| compound | symmetry | case | theory | remark | result |
|---|---|---|---|---|---|
| gas-phase dissociation CrMe⁺ → Cr + CH3⁺ | - | - | ωB97M-V//ωB97X-D3(BJ) | not checked against measurements | energy change on dissociation at 0 K 4.55 eV |
| free-standing (110) slab of polar orthorhombic (Pca21) HfO<sub>2</sub> with 8 cation layers | - | polar axis c, with 3 NH3 taken up on each face per 36 Å² cell | r2SCAN+rVV10 | the same calculation in HSE06 missed its lab check; some molecules are loosely bound and turn easily; sensitive to the arrangement of H; the k-mesh can miss a band edge | depth of the bulk valence band maximum below the average of the two surface vacuum levels 5.43 eV |
| a-InGaZnO<sub>4</sub> (cooled at 3 K/ps) with interstitial F | - | Fermi level at the conduction band minimum, against ½F2 | HISS | a learned potential made the glass; not checked against measurements | formation energy standard deviation among defect sites, charge -1 0.24 eV |
| zinc blende AlN with Ca on 4.17% of the cation sites and V on 2.08% of the cation sites | - | stress-free, one quasi-random Al45Ca2VN48 cell | r2SCAN+rVV10 | - | ECN(N) 3.9; mean bond length around N 1.895 Å |
| H at the Σ5 CSL twist boundary on the (001) plane of fcc Rh | - | interstitial, 1.38 solute atoms per nm² | LAK + Landauer transport | the same calculation in r2SCAN missed its lab check on pure metals' clean boundaries; may not be converged | solute-induced increase in specific grain boundary resistance 0.010 fΩ m²; specific resistance 0.385 fΩ m²; average electron reflection coefficient 48.0 %; G/A (Landauer) 1.247 ×10¹⁵ S/m² |
| Pd<sub>2</sub>Si | No. 189 | 0.2 at.% excess Si | RPBE + transition-state theory with r2SCAN vibrations | the same calculation in r2SCAN missed its lab check on diffusion in compounds; the vibrations may not be converged with the k-points; a lower path may exist; the crystal distorts easily, so it may depend on the cell; may be far off, as the crystal is nearly unstable | common logarithm of the basal-plane net-transport diffusivity (not the tracer value) of whole formula units in cm²/s at 100 °C -29.9; common logarithm of the basal-plane net-transport diffusivity (not the tracer value) of whole formula units in cm²/s at 300 °C -19.9; common logarithm of the basal-plane net-transport diffusivity (not the tracer value) of whole formula units in cm²/s at 400 °C -17.1 |
| (Sr, H) co-doped anatase TiO<sub>2</sub> (1 Sr_Ti + 2 H_i in 16 f.u.) | - | lowest arrangement found, stress-free, space group C2, the ideal anatase cell's axes a ≤ b, single domain at 0 K and fixed strain | r2SCAN+rVV10 with PBEsol's Born charges and ε∞ | this method missed its lab check | b-axis relative permittivity between −1 and +1 MV/cm 43.3; field-induced polarization at 1 MV/cm along the b axis, for the stiffer field polarity 3.73 μC cm⁻²; volumetric capacitive energy density at 1 MV cm⁻¹ along b, for the field sign giving the smaller induced polarization 1.86 J/cm³; change in polarization on applying 1 MV/cm along the softer of the ±b directions 3.76 μC cm⁻²; W<sub>st</sub> (1 MV/cm, E ∥ b, softer sense) 1.88 J/cm³ |
| amorphous In-Ga-Zn oxide (In:Ga:Zn = 4:2:3) | - | O atom (neighbours Zn at 1.87 Å (which has 4 O), In at 2.04 Å (5 O), In at 2.12 Å (5 O)), defect-free, quenched sample 6 | r2SCAN ΔSCF | not checked against measurements; a learned potential made the glass | XPS chemical shift ΔE<sub>b</sub> of the O 1s level relative to its mean in the defect-free film -0.36 eV |
| α-Al<sub>2</sub>O<sub>3</sub>(0001) hydroxylated to a bridging OH coverage of 15.3 nm⁻² | - | etch step *Al + *OH + HF(g) → *Al-F + H2O(g) (HF turning OH into H2O), 1.37 nm² cell | r2SCAN+rVV10 | - | TS Bader partial charge on the reacting O atom -1.25 e; TS Bader partial charge on the reacting F atom -0.84 e; TS Bader partial charge on the reacting H atom 0.66 e |
| gaseous VCl | - | - | ωB97M-V//PBE0-D3(BJ) | - | multiplicity (2S + 1) of the ground state 5 |
| wurtzite ZnO | No. 186 | tantalum at the zinc position (Ta<sub>Zn</sub>), charge +3 | DFT-r2SCAN | - | Bader charge of one Zn atom 5.4 Å from the defect center 1.23 e |
| dissociative electron attachment to gas-phase RhHF<sub>2</sub> yielding H⁻ and RhF<sub>2</sub> | - | - | PBE0-D3(BJ)//ωB97X-D3(BJ) | not checked against measurements | thermochemical threshold at 0 K 1.44 eV |
| low-cristobalite SiO<sub>2</sub> (101) facet terminated by single silanols at 4.9/nm² | - | Hf atom (in C4H15HfN2O3Si; bonded to 3 O and N, and to 2 O of the surface) of the adsorbed product of the step Hf-O-H* + SiH(NMe2)3 → Hf-O-SiH(NMe2)2* + HNMe2 (earlier: HfCl4 binds at O-H and loses Cl as HCl, then H2O replaces the grafted group's Cl with OH, releasing HCl (three times)), coverage 0.61 per nm² | r2SCAN ΔSCF on r2SCAN+rVV10 geometries | not checked against measurements; the product may have lower forms; less sure for a transition metal in a compound | shift in Hf 4f7/2 core ionisation energy relative to hafnium attached to 4 Cl in HfCl<sub>4</sub> gas -1.70 eV; Hf 4f7/2 binding-energy shift excluding final-state relaxation, relative to Hf coordinated to 4 Cl in gaseous HfCl<sub>4</sub> -1.33 eV; screening contribution to the Hf 4f7/2 binding energy shift with respect to Hf bound to 4 Cl atoms in gaseous HfCl<sub>4</sub> -0.37 eV |
| 4H-SiC(0001), with one OH on each top Si atom | - | butanethiol adsorbed, 0.98 nm² cell, gas at 10 Pa | transition-state theory on rev-vdW-DF2//r2SCAN+rVV10 | not checked against measurements; on the hexagonally stacked one of this polytype's two terraces | log10(equilibrium coverage) of the molecularly adsorbed species at 250 °C, as a fraction of sites and with reactions neglected -9.4 |
| 2H-WSe<sub>2</sub> | No. 194 | complex formed by oxygen at the selenium position and interstitial hydrogen (O<sub>Se</sub>–H<sub>i</sub>), 2H polytype, at the measured lattice, charge -1, atom: O with 1 H at 1.00 Å and 3 W at 2.21 Å, part of the defect | r2SCAN ΔSCF | such values missed their lab check | O 1s core-level shift with respect to O_Se in the 0 charge state 1.06 eV; O 1s initial-state CLS vs. O_Se (q = 0) 0.62 eV; final-state relaxation contribution to the O 1s BE shift (reference: O on the Se sublattice at charge 0) 0.44 eV |
| gas-phase dipolar dissociation e⁻ + Ru(CO)(PH<sub>3</sub>) → Ru(PH<sub>3</sub>)⁻ + CO⁺ + e⁻ | - | - | B2GP-PLYP-D3(BJ)//ωB97X-D3(BJ) | not checked against measurements; a ground state's spin is unsure | thermochemical threshold at 0 K 15.74 eV |
| wurtzite Al<sub>0.67</sub>Sc<sub>0.33</sub>N with 16.7% Gd on the cation sublattice | - | stress-free, one quasi-random Al24Sc16Gd8N48 cell, single domain | DFT (LDA) | the same calculation in r2SCAN+rVV10 missed its lab check | d33 piezoelectric coefficient 48.3 pm/V; d31 piezoelectric coefficient -18.1 pm/V; d15 piezoelectric coefficient -3.1 pm/V; piezoelectric strain coefficient d33,f of a laterally clamped film, along c 18.61 pm/V |
| N_O in amorphous In-Ga-Zn-O (In:Ga:Zn = 1:4:1) | - | at an O site originally bonded to Ga at 1.83 Å, Ga at 1.87 Å, In at 2.25 Å | DFT-r2SCAN | a learned potential made the glass; not checked against measurements, and a related check on crystals missed; the RPA puts such levels lower in energy; one site in one model | trap depth E<sub>c</sub> − E<sub>t</sub> (+1/-1) 1.00 eV |
| SiO<sub>2</sub> film on (11-20)-oriented 4H-SiC | - | C atom (bonded to 1 O at 1.47 Å and 3 Si at 1.88 to 1.93 Å; 0.6 Å into the 4H-SiC from the interface) in a stack | r2SCAN ΔSCF on HSE06 geometries | atoms' shifts narrowly missed their lab check; one small model of the interface | ΔBE(C 1s) vs. the 4H-SiC interior mean 1.66 eV |
| aqueous reaction CH3C(O)OOH + H16OSi10 (SMILES O[SiH]1[SiH]2[SiH2][SiH]3[SiH2][SiH]([SiH2]2)[SiH2][SiH]1[SiH2]3) → CH3COOH + H16O2Si10 (SMILES O[Si]1(O)[SiH]2[SiH2][SiH]3[SiH2][SiH]([SiH2]2)[SiH2][SiH]1[SiH2]3) | - | undissociated molecules at 1 mol/L in pure water, no explicit solvent | r2SCAN-D4/SMD//B3LYP-D4 | checked against only a few measurements | G(products) − G(reactants) at 25 °C -422.1 kJ mol⁻¹ |
| nitrogen substituting for oxygen in amorphous gallium zinc oxide with Ga:Zn = 2:1 | - | at an O site originally bonded to Ga at 1.85 Å, Ga at 2.03 Å, Zn at 2.12 Å, Zn at 2.15 Å | HSE06 (relaxed in HSE06) | a learned potential made the glass; not checked against measurements, and a related check on crystals missed; one site in one model | trap depth E<sub>c</sub> − E<sub>t</sub> (0/-1) 1.50 eV; acceptor ionization energy (0/-1) 1.39 eV |
| amorphous gallium zinc oxide with an atomic Ga:Zn ratio of 1:5 | - | Zn atom (bonded to 4 O; to 5 O without the defect; 2.72 Å from the defect) at an O vacancy (charge +2; the missing O was bonded to 4 Zn; nearest metals Zn at 1.9 Å, Zn at 2.4 Å, Zn at 2.7 Å, Zn at 2.8 Å and Ga at 3.1 Å) | LAK on r2SCAN geometries | such values missed their lab check; a learned potential made the glass; includes a lasting rearrangement of the glass | C_Q (e²qQ/h) of ⁶⁷Zn 20.1 MHz |
| cubic Y2O3 | Ia-3 | vacancy of Y, charge +1, spin 1, on the Y site with 6 O at a mean 2.28 Å, about C1 symmetry, nucleus: Y with 6 O at 2.23 to 2.32 Å, 2.28 Å from the atom with the most spin | r2SCAN on HSE06 geometries | the state is in doubt | ∫(ρ↑ − ρ↓) dV over the atom's Voronoi cell -0.004 electrons |
| H interstitial near the m-HfO<sub>2</sub>(001)/a-SiO<sub>2</sub> interface | - | 3.4 Å into the amorphous SiO2 from interface 2, bonded to 1 O at charge +1, bonded to 1 Si at charge -1, Fermi level at the VBM of monoclinic HfO2, against H2 molecules | DFT-HSE06 | one site in one model; not checked against measurements | formation energy of the 0 charge state 2.46 eV; formation energy of the -1 charge state 5.06 eV |
| the aqueous reaction HF + GeH(GeH3)3 → GeF(GeH3)3 + H2 | - | undissociated molecules at 1 mol/L in pure water, no explicit solvent | ωB97M-V/SMD//B3LYP-D4 | checked against only a few measurements; the continuum hydrates HF too weakly | G(products) − G(reactants) at 25 °C -24.2 kJ mol⁻¹; change in electronic energy on reaction -18.2 kJ mol⁻¹ |
| Si(100)-(2×1), with one Cl on each dimer atom | - | inhibitor layer of aniline (bound by aniline + Cl* → C6H6N* + HCl), 1.18 nm² cell | HSE06-D3(BJ)//r2SCAN+rVV10 | r2SCAN+rVV10 missed its lab check on layers' densities and losses; this layer may not form | reaction energy per added molecule from 0 to 0.8 per nm² 0.32 eV; reaction energy per added molecule from 0.8 to 1.7 per nm² 0.16 eV; reaction energy per added molecule from 1.7 to 2.5 per nm² 0.10 eV; reaction energy per added molecule from 2.5 to 3.4 per nm² -0.06 eV; reaction energy per added molecule from 3.4 to 4.2 per nm² 1.15 eV |
| Ru(0001) (clean surface) | - | reaction [C6H13S]* + Ru(EtCp)2 → EtCp* + [C6H13S]Ru(EtCp) (Ru(EtCp)2 = bis(ethylcyclopentadienyl)ruthenium) at a full inhibitor layer of hexanethiol (bound by HexSH → C6H13S* + ½ H2; 5.7 per nm²), 1.57 nm² cell, gas at 10 Pa | transition-state theory on r2SCAN+rVV10 | not checked against measurements; an inhibitor lifts off the surface, over an unknown barrier; from a constrained structure, not a true saddle; with estimated vibrations | log10 of the frequency factor for reaction of the adsorbed molecule in s⁻¹ at 250 °C 12.8; decadic logarithm of the rate coefficient in s⁻¹ for reaction out of the adsorbed state at 250 °C -49.9 |
| amorphous In-Ga-Zn oxide (In:Ga:Zn = 5:1:6) | - | In atom (bonded to 5 O; 3.82 Å from the defect) at an O vacancy holding one H (charge -1; as H on metal; the missing O was bonded to 2 In and 2 Zn; nearest metals In at 1.6 Å, In at 1.9 Å, In at 2.5 Å, Zn at 2.5 Å and Zn at 2.8 Å) | DFT-r2SCAN | not checked against measurements; a learned potential made the glass; it may ionize in a larger cell; metals trap two of the electrons, and in HSE06 such forms are almost never as stable as charge +1; includes a lasting rearrangement of the glass; without the cell's charged background, about 0.2 eV higher per unit of positive charge; with the core hole its sign may differ | In 1s XPS binding energy shift (initial-state approximation) referenced to the mean of all In sites in the defect-free film 0.40 eV; initial-state In 1s core-level binding energy shift relative to the same atom in the defect-free structure 0.12 eV |
| bare Mo(110) | - | reaction [O]* + Mo(CO)6 → [O]Mo(CO)5* + CO at a full inhibitor layer of CF3COOH (bound by CF3COOH → C2OF3* + O* + ½ H2; 3.9 per nm²), less one molecule per cell,, 1.54 nm² cell | r2SCAN+rVV10 | not checked against measurements | reaction energy with the products still adsorbed, referenced to the separated reactants -0.18 eV; E(separated products) − E(separated reactants) 0.46 eV |
| F on O's site in amorphous In-Ga-Zn oxide (In:Ga:Zn = 3:1:2) | - | at an O site originally bonded to Ga at 1.95 Å, In at 2.08 Å, In at 2.19 Å, In at 2.27 Å, Fermi level at the conduction band minimum, against ½F2 and ½O2 | DFT-r2SCAN | a learned potential made the glass; not checked against measurements; one site in one model | energy required to form the defect in charge state +1 -0.81 eV |
| one Cs atom on free-standing graphene with a six-atom hole (one ring) whose 6 rim atoms are replaced by O | - | where it lands | r2SCAN+rVV10 | this method missed its lab check | out-of-plane distance from the center plane of the sheet 1.19 Å |
| gas-phase dissociative ionization e⁻ + BMe3(NMe3) → BMe3 + NMe3⁺ + 2 e⁻ | - | - | r2SCAN-D4//ωB97X-D3(BJ) | not checked against measurements | thermochemical threshold at 0 K 8.06 eV |